Simulation summary

Task: estimate the PBE result for InGa2AlO6 (Cm) (remark: doubtful: it includes the strain energy of another functional's geometry).
Answer: ΔE<sub>mix</sub> vs. Cm Ga<sub>3</sub>AlO<sub>6</sub> and Cm In<sub>3</sub>AlO<sub>6</sub> -9.297 meV/atom

Task: estimate the PBEsol result for ordered InGa<sub>0.5</sub>Al<sub>0.5</sub>O<sub>3</sub> (Cm).
Answer: ΔE<sub>mix</sub> vs. Cm Ga<sub>3</sub>AlO<sub>6</sub> and Cm In<sub>3</sub>AlO<sub>6</sub> -58.65 meV/atom